Relaxed structures from a DFT study of C on Si's site next to S on Si's site in Si (Fd-3m)

They can include metastable forms and reference structures, such as a clean host or a free molecule. Learned potentials proposed many of the starting structures, and made any amorphous part.

A periodic cell (CSSi214), relaxed in HSE06:
216
Lattice="16.3327 0 0 0 0 16.3327 0 -16.3327 0" pbc="T T T"
Si 0.673 -15.653 0.675
Si 6.101 -15.66 0.667
Si 11.561 -15.647 0.695
Si 3.393 -12.942 0.673
Si 8.842 -12.932 0.686
Si 14.285 -12.922 0.695
Si 0.677 -10.208 0.68
Si 6.124 -10.213 0.676
Si 11.571 -10.203 0.686
Si 3.405 -7.494 0.663
Si 8.852 -7.485 0.676
Si 14.298 -7.462 0.667
Si 0.68 -4.76 0.668
Si 6.133 -4.766 0.663
Si 11.581 -4.754 0.673
Si 3.399 -2.041 0.668
Si 8.847 -2.038 0.68
Si 14.292 -2.034 0.675
Si 4.754 -14.296 2.042
Si 15.65 -14.294 2.047
Si 2.033 -11.587 2.045
Si 7.483 -11.571 2.044
Si 4.763 -8.854 2.035
Si 10.21 -8.844 2.044
Si 15.648 -8.85 2.039
Si 2.042 -6.135 2.019
Si 7.493 -6.124 2.035
Si 12.935 -6.115 2.042
Si 4.774 -3.403 2.019
Si 10.226 -3.394 2.045
Si 15.652 -3.401 2.033
Si 2.04 -0.68 2.033
Si 7.489 -0.676 2.039
Si 12.933 -0.678 2.047
Si 10.204 -14.288 2.059
Si 12.927 -11.565 2.059
Si 3.396 -15.661 3.407
Si 8.86 -15.659 3.426
Si 14.29 -15.652 3.413
Si 0.676 -12.953 3.427
Si 6.126 -12.941 3.402
Si 11.573 -12.934 3.423
Si 3.405 -10.226 3.394
Si 8.852 -10.213 3.404
Si 14.298 -10.221 3.426
Si 0.69 -7.499 3.39
Si 6.135 -7.496 3.392
Si 11.58 -7.487 3.402
Si 3.423 -4.784 3.368
Si 8.865 -4.766 3.394
Si 14.3 -4.757 3.407
Si 6.138 -2.051 3.39
Si 0.684 -2.045 3.393
Si 11.592 -2.037 3.427
Si 15.655 -6.143 4.746
Si 2.063 -3.424 4.718
Si 4.782 -0.684 4.746
Si 2.036 -14.325 4.8
Si 7.485 -14.296 4.773
Si 12.937 -14.298 4.791
Si 4.763 -11.584 4.764
Si 10.209 -11.57 4.776
Si 15.645 -11.609 4.805
Si 2.042 -8.869 4.753
Si 7.493 -8.854 4.764
Si 12.935 -8.846 4.773
Si 4.776 -6.137 4.751
Si 10.223 -6.124 4.764
Si 7.508 -3.403 4.753
Si 12.964 -3.397 4.799
Si 10.248 -0.674 4.805
Si 15.659 -0.687 4.763
Si 6.12 -15.661 6.132
Si 3.396 -12.94 6.132
Si 8.854 -12.942 6.134
Si 0.68 -10.22 6.128
Si 6.133 -10.226 6.122
Si 11.581 -10.215 6.134
Si 3.423 -7.52 6.104
Si 8.865 -7.494 6.122
Si 14.3 -7.481 6.132
Si 0.738 -4.812 6.076
Si 6.159 -4.784 6.104
Si 11.579 -4.757 6.132
Si 3.451 -2.098 6.076
Si 8.859 -2.041 6.128
Si 0.654 -15.691 6.178
Si 11.636 -15.665 6.198
Si 14.304 -12.997 6.198
Si 14.33 -2.015 6.177
Si 15.732 -3.458 7.43
Si 2.097 -0.76 7.43
Si 4.728 -14.325 7.491
Si 10.222 -14.294 7.501
Si 2.034 -11.581 7.494
Si 7.482 -11.587 7.494
Si 12.933 -11.583 7.501
Si 4.774 -8.869 7.485
Si 15.652 -8.855 7.488
Si 10.226 -8.843 7.494
Si 2.063 -6.17 7.464
Si 7.508 -6.135 7.485
Si 12.964 -6.089 7.491
Si 4.809 -3.424 7.464
Si 10.22 -3.395 7.494
Si 7.494 -0.68 7.488
Si 15.629 -14.395 7.62
Si 13.034 -0.657 7.62
S 0.827 -2.189 8.7
Si 3.399 -10.22 8.847
Si 0.684 -7.495 8.843
Si 6.138 -7.499 8.837
Si 3.451 -4.812 8.79
Si 8.859 -4.76 8.847
Si 6.134 -2.045 8.843
Si 3.35 -15.691 8.873
Si 8.852 -15.653 8.855
Si 6.1 -12.953 8.851
Si 0.675 -12.944 8.853
Si 11.565 -12.926 8.866
Si 8.847 -10.208 8.85
Si 14.292 -10.213 8.855
Si 11.592 -7.461 8.851
Si 14.33 -4.711 8.873
Si 11.583 -2.036 8.853
Si 14.418 -15.779 9.185
Si 2.097 -3.458 10.128
Si 1.907 -14.395 10.231
Si 7.48 -14.294 10.21
Si 12.924 -14.285 10.226
Si 4.722 -11.609 10.215
Si 10.202 -11.563 10.218
Si 15.642 -11.581 10.218
Si 2.04 -8.855 10.208
Si 7.489 -8.85 10.212
Si 12.933 -8.841 10.21
Si 4.782 -6.143 10.205
Si 10.248 -6.083 10.215
Si 15.659 -6.125 10.201
Si 7.494 -3.401 10.208
Si 13.034 -3.268 10.231
Si 4.764 -0.687 10.201
Si 10.22 -0.67 10.218
C 15.297 -0.325 10.563
Si 0.342 -15.779 11.442
Si 14.418 -1.703 11.442
Si 0.654 -4.711 11.53
Si 3.35 -2.015 11.53
Si 6.115 -15.652 11.57
Si 11.558 -15.628 11.593
Si 3.329 -12.997 11.556
Si 8.832 -12.922 11.575
Si 14.267 -12.919 11.593
Si 0.673 -10.213 11.568
Si 6.101 -10.221 11.562
Si 11.561 -10.193 11.575
Si 3.396 -7.481 11.56
Si 8.86 -7.462 11.562
Si 14.29 -7.476 11.57
Si 6.12 -4.757 11.56
Si 11.636 -4.69 11.556
Si 8.852 -2.034 11.568
Si 15.629 -3.268 12.826
Si 1.907 -0.657 12.826
Si 4.736 -14.298 12.923
Si 10.188 -14.279 12.942
Si 15.634 -14.285 12.936
Si 2.026 -11.583 12.927
Si 7.469 -11.565 12.933
Si 12.918 -11.549 12.942
Si 4.754 -8.846 12.925
Si 10.204 -8.83 12.933
Si 15.65 -8.841 12.927
Si 2.036 -6.089 12.896
Si 7.485 -6.115 12.925
Si 12.937 -6.097 12.923
Si 4.728 -3.397 12.896
Si 10.222 -3.387 12.927
Si 7.48 -0.678 12.927
Si 12.924 -0.662 12.936
Si 3.329 -15.665 14.224
Si 14.304 -4.69 14.224
Si 8.832 -15.647 14.299
Si 14.267 -15.628 14.302
Si 0.661 -12.926 14.295
Si 6.104 -12.934 14.287
Si 11.559 -12.92 14.301
Si 3.393 -10.215 14.279
Si 8.842 -10.203 14.289
Si 14.285 -10.193 14.299
Si 0.676 -7.461 14.268
Si 6.126 -7.487 14.28
Si 11.573 -7.465 14.287
Si 3.396 -4.757 14.281
Si 8.854 -4.754 14.279
Si 0.675 -2.036 14.277
Si 6.1 -2.037 14.268
Si 11.565 -2.022 14.295
Si 2.026 -14.294 15.638
Si 2.033 -8.843 15.634
Si 4.763 -6.124 15.637
Si 15.645 -6.083 15.612
Si 2.034 -3.395 15.64
Si 7.482 -3.394 15.634
Si 12.933 -3.387 15.638
Si 4.722 -0.674 15.612
Si 15.642 -0.67 15.64
Si 7.469 -14.288 15.656
Si 12.918 -14.279 15.672
Si 4.752 -11.57 15.651
Si 10.201 -11.562 15.659
Si 15.642 -11.563 15.658
Si 7.483 -8.844 15.65
Si 12.927 -8.83 15.656
Si 10.209 -6.113 15.651
Si 10.202 -0.67 15.658
